{"formula": "AlCuMo", "sg": "No. 69", "case": "with the lattice vectors of RuCuAl", "xc": "BLYP", "theoretical band gap [eV]": 0.00}
{"formula": "LiSO3F", "sg": "No. 12", "xc": "DD-RSH-CAM", "theoretical band gap [eV]": 12.05}
{"formula": "Au2Cs3I", "sg": "No. 71", "case": "uniaxial strain ∥ [001]: -3%", "xc": "PBEsol", "theoretical band gap [eV]": 2.66}
{"formula": "AlIn2P2As", "sg": "No. 156", "xc": "RS-DDH", "theoretical band gap [eV]": 1.58}